Calculated properties

Formula & Space group & Method & Frequency of the lowest Γ-point optical mode (negative values denote imaginary frequencies) [1/cm] \\
\hline
trigonal Al6NiPt3 & P3m1 & PET-OMat-S (machine-learned potential) & 68.89 \\